DFT results

We ran r2SCAN meta-GGA on Y3Ga5SiO14 (space group P3, no. 143) and found that its electron density of states mass is 0.40 m_e, its effective density of conduction states at 300 K is 6.3e+18 per cm³, its distance to the next conduction band is 1.49 eV, its hole mass is 6.8 m_e, its hole density of states mass is 14 m_e and its effective density of valence states at 300 K is 1.3e+21 per cm³.
We ran r2SCAN meta-GGA on FrTl4F5 (space group C2/m, no. 12) and found that its electron density of states mass is 1.5 m_e, its effective density of conduction states at 300 K is 4.8e+19 per cm³, its distance to the next conduction band is 0.52 eV, its hole mass is 1.4 m_e, its hole density of states mass is 3.6 m_e and its effective density of valence states at 300 K is 1.7e+20 per cm³.
When Ce2CdN2Te2 (space group P42/nmc, no. 137) is calculated with r2SCAN meta-GGA, the electron density of states mass is 20 m_e, the effective density of conduction states at 300 K is 2.3e+21 per cm³, the distance to the next conduction band is 0.00 eV, the hole mass is 0.59 m_e, the hole density of states mass is 1.8 m_e and the effective density of valence states at 300 K is 6.2e+19 per cm³.
We ran r2SCAN+U on MnIn2F8 (space group C2/m, no. 12) and found that its electron density of states mass is 0.51 m_e, its effective density of conduction states at 300 K is 9.1e+18 per cm³, its distance to the next conduction band of its spin is 2.17 eV, its hole mass is 10 m_e, its hole density of states mass is 7.7 m_e and its effective density of valence states at 300 K is 5.4e+20 per cm³.
When Sr3GdSb3 (space group Cc, no. 9) is calculated with r2SCAN+rVV10, the electron density of states mass is 2.1 m_e, the effective density of conduction states at 300 K is 7.9e+19 per cm³, the distance to the next conduction band of its spin is 0.07 eV, the hole mass is 0.36 m_e, the hole density of states mass is 0.47 m_e and the effective density of valence states at 300 K is 8.1e+18 per cm³.
We ran r2SCAN+U on TaV2O6 (space group Amm2) and found that its electron density of states mass is 4.6 m_e, its effective density of conduction states at 300 K is 2.5e+20 per cm³, its distance to the next conduction band of its spin is 0.00 eV, its distance to the conduction bottom of the other spin is 0.96 eV, its hole mass is 2.2 m_e and its hole density of states mass is 2.2 m_e.
We ran r2SCAN+rVV10 on Sb2TeSe2 (space group R3m, no. 160) and found that its electron density of states mass is 0.83 m_e, its effective density of conduction states at 300 K is 1.9e+19 per cm³, its distance to the next conduction band is 0.41 eV, its hole mass is 0.35 m_e, its hole density of states mass is 0.82 m_e and its effective density of valence states at 300 K is 1.9e+19 per cm³.
We ran r2SCAN+rVV10 on FrMnAs (space group P4/nmm, no. 129) and found that its electron density of states mass is 0.18 m_e, its effective density of conduction states at 300 K is 2e+18 per cm³, its distance to the next conduction band of its spin is 0.18 eV, its hole mass is 0.91 m_e, its hole density of states mass is 2.8 m_e and its effective density of valence states at 300 K is 1.2e+20 per cm³.
We ran r2SCAN meta-GGA on BaTiN2 (space group P4/nmm, no. 129) and found that its electron density of states mass is 1.1 m_e, its effective density of conduction states at 300 K is 2.7e+19 per cm³, its distance to the next conduction band is 0.78 eV, its hole mass is 0.89 m_e, its hole density of states mass is 5.1 m_e and its effective density of valence states at 300 K is 2.9e+20 per cm³.
When AgHgNpCl6 (space group P312, no. 149) is calculated with r2SCAN+rVV10, the electron density of states mass is 0.29 m_e, the effective density of conduction states at 300 K is 4e+18 per cm³, the distance to the next conduction band of its spin is 2.06 eV, the distance to the conduction bottom of the other spin is 0.12 eV, the hole mass is 8.8 m_e and the hole density of states mass is 6.9 m_e.
When Sr2CeThN4 (space group P2/m, no. 10) is calculated with r2SCAN meta-GGA, the electron density of states mass is 7.2 m_e, the effective density of conduction states at 300 K is 4.9e+20 per cm³, the distance to the next conduction band is 0.04 eV, the hole mass is 1.1 m_e, the hole density of states mass is 1.3 m_e and the effective density of valence states at 300 K is 3.8e+19 per cm³.
When Cs2TaAt6 (space group I4/mmm) is calculated with r2SCAN+rVV10, the electron density of states mass is 3.2 m_e, the effective density of conduction states at 300 K is 1.5e+20 per cm³, the distance to the next conduction band of its spin is 0.00 eV, the hole mass is 1.6 m_e, the hole density of states mass is 2.4 m_e and the effective density of valence states at 300 K is 9.3e+19 per cm³.
We ran r2SCAN+U+rVV10 on Na6MnBr6Cl2 (space group Fm-3m, no. 225) and found that its electron density of states mass is 1.9 m_e, its effective density of conduction states at 300 K is 6.7e+19 per cm³, its distance to the next conduction band of its spin is 0.00 eV, its hole mass is 2.3 m_e, its hole density of states mass is 3.0 m_e and its effective density of valence states at 300 K is 1.3e+20 per cm³.
We ran r2SCAN+rVV10 on Nd3CuSnSe7 (space group P63) and found that its electron density of states mass is 1.3 m_e, its effective density of conduction states at 300 K is 3.8e+19 per cm³, its distance to the next conduction band is 0.38 eV, its hole mass is 0.96 m_e, its hole density of states mass is 1.8 m_e and its effective density of valence states at 300 K is 6e+19 per cm³.
When Tl3LaO6 (space group P21/m, no. 11) is calculated with r2SCAN meta-GGA, the electron density of states mass is 0.19 m_e, the effective density of conduction states at 300 K is 2.1e+18 per cm³, the distance to the next conduction band is 2.36 eV, the hole mass is 1.8 m_e, the hole density of states mass is 5.3 m_e and the effective density of valence states at 300 K is 3.1e+20 per cm³.
When RbFe2AuCl8 (space group P-1, no. 2) is calculated with r2SCAN+U+rVV10, the electron density of states mass is 17 m_e, the effective density of conduction states at 300 K is 1.7e+21 per cm³, the distance to the next conduction band of its spin is 0.00 eV, the hole mass is 4.7 m_e, the hole density of states mass is 6.9 m_e and the effective density of valence states at 300 K is 4.6e+20 per cm³.
We ran r2SCAN+rVV10 on C3H15Mo3N3S4 (space group P-1, no. 2) and found that its electron density of states mass is 7.2 m_e, its effective density of conduction states at 300 K is 4.9e+20 per cm³, its distance to the next conduction band is 0.01 eV, its hole mass is 15 m_e, its hole density of states mass is 8.3 m_e and its effective density of valence states at 300 K is 6e+20 per cm³.
We ran r2SCAN meta-GGA on Sr3Ag2Fe2O5S2 (space group I4/mmm, no. 139) and found that its electron density of states mass is 28 m_e, its effective density of conduction states at 300 K is 3.6e+21 per cm³, its distance to the next conduction band of its spin is 0.00 eV, its hole mass is 1.4 m_e, its hole density of states mass is 5.8 m_e and its effective density of valence states at 300 K is 3.5e+20 per cm³.
We ran r2SCAN meta-GGA on half-Heusler TiRhBi and found that its electron density of states mass is 2.0 m_e, its effective density of conduction states at 300 K is 6.8e+19 per cm³, its distance to the next conduction band is 0.02 eV, its hole mass is 0.90 m_e, its hole density of states mass is 2.6 m_e and its effective density of valence states at 300 K is 1.1e+20 per cm³.
We ran r2SCAN+rVV10 on RbK2TeF (space group P4/mmm, no. 123) and found that its electron density of states mass is 0.30 m_e, its effective density of conduction states at 300 K is 4.2e+18 per cm³, its distance to the next conduction band is 0.52 eV, its hole mass is 1.2 m_e, its hole density of states mass is 2.3 m_e and its effective density of valence states at 300 K is 9e+19 per cm³.
We ran r2SCAN+U on KCr3O8 (space group C2/m) and found that its electron density of states mass is 5.5 m_e, its effective density of conduction states at 300 K is 3.2e+20 per cm³, its distance to the next conduction band of its spin is 0.05 eV, its hole mass is 14 m_e, its hole density of states mass is 11 m_e and its effective density of valence states at 300 K is 9.7e+20 per cm³.
We ran r2SCAN meta-GGA on CsAlSiO4 (space group Pna21, no. 33) and found that its electron density of states mass is 0.44 m_e, its effective density of conduction states at 300 K is 7.2e+18 per cm³, its distance to the next conduction band is 1.18 eV, its hole mass is 3.3 m_e, its hole density of states mass is 5.6 m_e and its effective density of valence states at 300 K is 3.3e+20 per cm³.
When Ca4Al6PoO12 (space group I-43m, no. 217) is calculated with r2SCAN meta-GGA, the electron density of states mass is 0.37 m_e, the effective density of conduction states at 300 K is 5.7e+18 per cm³, the distance to the next conduction band is 1.77 eV, the hole mass is 12 m_e, the hole density of states mass is 23 m_e and the effective density of valence states at 300 K is 2.7e+21 per cm³.
We ran r2SCAN+rVV10 on LaGeTe3 (space group P21/c, no. 14) and found that its electron density of states mass is 0.81 m_e, its effective density of conduction states at 300 K is 1.8e+19 per cm³, its distance to the next conduction band is 0.30 eV, its hole mass is 0.75 m_e, its hole density of states mass is 1.2 m_e and its effective density of valence states at 300 K is 3.3e+19 per cm³.
When Lu2Ti2O7 (space group P21, no. 4) is calculated with r2SCAN meta-GGA, the electron density of states mass is 4.9 m_e, the effective density of conduction states at 300 K is 2.7e+20 per cm³, the distance to the next conduction band is 0.03 eV, the hole mass is 4.5 m_e, the hole density of states mass is 4.3 m_e and the effective density of valence states at 300 K is 2.2e+20 per cm³.
We ran r2SCAN meta-GGA on LiNbO3 (space group R3m) and found that its electron density of states mass is 3.2 m_e, its effective density of conduction states at 300 K is 1.5e+20 per cm³, its distance to the next conduction band is 0.00 eV, its hole mass is 1.8 m_e, its hole density of states mass is 1.8 m_e and its effective density of valence states at 300 K is 6.1e+19 per cm³.
When Al4SiC4 (space group P63mc, no. 186) is calculated with r2SCAN meta-GGA, the electron density of states mass is 0.77 m_e, the effective density of conduction states at 300 K is 1.7e+19 per cm³, the distance to the next conduction band is 0.09 eV, the hole mass is 2.4 m_e, the hole density of states mass is 5.2 m_e and the effective density of valence states at 300 K is 3e+20 per cm³.
We ran r2SCAN+U on CuMg14NiO16 (space group Pmmm, no. 47) and found that its electron density of states mass is 4.6 m_e, its effective density of conduction states at 300 K is 2.5e+20 per cm³, its distance to the next conduction band of its spin is 2.79 eV, its hole mass is 3.1 m_e, its hole density of states mass is 4.1 m_e and its effective density of valence states at 300 K is 2e+20 per cm³.
When Mg2HfVO6 (space group P1, no. 1) is calculated with r2SCAN+U, the electron density of states mass is 9.4 m_e, the effective density of conduction states at 300 K is 7.3e+20 per cm³, the distance to the next conduction band of its spin is 0.06 eV, the distance to the conduction bottom of the other spin is 0.75 eV, the hole mass is 6.4 m_e and the hole density of states mass is 8.6 m_e.
When RbKSiTe2S (space group C2/m, no. 12) is calculated with r2SCAN+rVV10, the electron density of states mass is 0.88 m_e, the effective density of conduction states at 300 K is 2.1e+19 per cm³, the distance to the next conduction band is 0.63 eV, the hole mass is 1.5 m_e, the hole density of states mass is 1.7 m_e and the effective density of valence states at 300 K is 5.6e+19 per cm³.
When C20H18N4NiO6 (space group P-1, no. 2) is calculated with r2SCAN+rVV10, the electron density of states mass is 4.6 m_e, the effective density of conduction states at 300 K is 2.5e+20 per cm³, the distance to the next conduction band of its spin is 0.10 eV, the distance to the conduction bottom of the other spin is 0.11 eV, the hole mass is 6.8 m_e and the hole density of states mass is 7.2 m_e.
We ran r2SCAN+rVV10 on RbPbAuS2 (space group Cmme, no. 67) and found that its electron density of states mass is 0.43 m_e, its effective density of conduction states at 300 K is 7.2e+18 per cm³, its distance to the next conduction band is 0.78 eV, its hole mass is 1.2 m_e, its hole density of states mass is 1.3 m_e and its effective density of valence states at 300 K is 3.8e+19 per cm³.